Simulation summary

[r2SCAN] intermetallic Ti6Nb2Mo in P-3m1, No. 164: mean spins with what they induce (Mo) = 0.55 μB
[r2SCAN+U] Ca2CuTeO6 in P21/c: mean spins with what they induce (Cu) = 1 μB